Calculated properties

Q: What does PET-OMAD-S (machine-learned potential) give for a (010)-oriented Ca2GaGeAs surface [P21/m] (d_slab = 4.1 Å)?
A: The γ_surf is 0.60 J m-2.

Task: estimate the LDA result for a (100)-oriented RbCaCl3 surface [P4/mbm] (d_slab = 11.1 Å) (remark: doubtful: it includes the strain energy of another functional's geometry).
Answer: γ_surf 0.32 J m-2

Q: What does r2SCAN+rVV10 give for a (110)-oriented CoNiCu3Al5 surface [P4mm] (d_slab = 4.1 Å)?
A: The γ_surf is 1.68 J m-2.

Q: What does PBEsol give for a (100)-oriented Cu2MnSiS4 surface [I-42m] (d_slab = 5.3 Å)?
A: The γ_surf is 0.53 J m-2.